First-principles data

Within HSE06, sulfur substituting for silicon with added hydrogen close to the interface between Si₃N₄ and Si(001) (3.3 Å into the Si from interface 1) (remark: one site in one model; includes a wider rearrangement of the stack; not checked against measurements) is found to have a binding energy E_b vs. H_i located 8.5 Å into the Si (E_F at the Si CBM, positive = bound) of 2.30 eV.